First-principles data

## InGaZnO4 in the amorphous state, O atom (neighbours Ga at 1.85 Å (which has 4 O), Zn at 1.87 Å (3 O), In at 2.27 Å (6 O), In at 2.39 Å (6 O); 3.02 Å from the defect) at an O vacancy (charge 0; the missing O was bonded to 2 Ga and 1 Zn; nearest metals Ga at 1.6 Å, Ga at 1.6 Å, Zn at 2.0 Å, Zn at 3.8 Å and In at 3.8 Å), 1 eV broadening, energies calibrated against the measured ZnO peak
r2SCAN with half a core hole results
remark: such values missed their lab check; a learned potential made the glass
oxygen K-edge XAS onset (0.25 Mb cross-section threshold): 531.82 eV
O K-edge XAS centroid (528–548 eV): 538.97 eV
1st peak energy in O K-XANES (of 4 peaks): 537.8 eV
O K-edge XAS peak position (peak 2 of 4): 540.1 eV
O K-edge absorption peak energy (3rd of 4 peaks): 544.4 eV
O K-edge XAS peak position (4th of 4 peaks): 546.5 eV